Computed values

Within r2SCAN+rVV10, tricalcium aluminate (Ca3Al2O6) [I4/mmm] (remark: or more) is found to have a largest principal effective mass of holes of 50 m_e.

Within r2SCAN meta-GGA, YZnAsO [P4/nmm] is found to have a largest principal effective mass of holes of 1.92 m_e, a splitting between the top two valence bands at the VBM of 0.68 eV, a minimum splitting between the top two valence bands near the VBM of 0.00 eV and a magnitude of the exchange splitting of the valence band edge of 0.00 eV.

CaGa4O7 [C2/c] was studied in a calculation of effective masses (r2SCAN on HSE06's structure, without spin-orbit coupling) (remark: or more), where its largest principal effective mass of holes equals 50 m_e.

Within r2SCAN+rVV10, MgTiN2 [R-3m] is found to have a largest principal effective mass of holes of 2.15 m_e, a splitting between the top two valence bands at the VBM of 0.00 eV, a minimum splitting between the top two valence bands near the VBM of 0.00 eV and a magnitude of the exchange splitting of the valence band edge of 0.00 eV.

LiGe2N3 [Cmc21] was studied in r2SCAN meta-GGA, where its largest principal effective mass of holes equals 6.05 m_e, its splitting between the top two valence bands at the VBM equals 0.06 eV, its minimum splitting between the top two valence bands near the VBM equals 0.00 eV and its magnitude of the exchange splitting of the valence band edge equals 0.00 eV.

Within r2SCAN meta-GGA, Ra3GeO5 [I4/mcm] (remark: or more) is found to have a largest principal effective mass of holes of 50 m_e.

Cu4CdZnSi2S8 [P-42m] was studied in r2SCAN meta-GGA, where its largest principal effective mass of holes equals 1.15 m_e, its splitting between the top two valence bands at the VBM equals 0.00 eV, its minimum splitting between the top two valence bands near the VBM equals 0.00 eV and its magnitude of the exchange splitting of the valence band edge equals 0.00 eV.

Within r2SCAN meta-GGA, Sr3Ga2O6 [I4/mmm] (remark: or more) is found to have a largest principal effective mass of holes of 50 m_e.